Simulation summary

formula; symmetry; system; functional; energy of formation [eV]
AlSe8Zr4; No. 216; neutral missing selenium atom (v_Se), at the Se-rich extreme; r2SCAN; 3.52
Ag2InAlO4; P2/m; neutral O vacancy, O-rich; r2SCAN; 3.59
Pd2SiY; No. 62; neutral missing palladium atom (v_Pd), at the Pd-rich extreme; r2SCAN; 2.09
Ag2HgSnTe4; No. 82; neutral missing tellurium atom (v_Te), at the Te-rich extreme; r2SCAN+rVV10; 1.43